First-principles data

PET-OMAD-S (machine-learned potential) predicts that ScY₃Mg₂ in P4/mmm, #123 (under uniaxial strain of +3% in the [100] direction, other dimensions fixed) has an elastic strain energy of 4.169 meV per atom and a uniaxial normal stress (compression negative) of 1.590 GPa.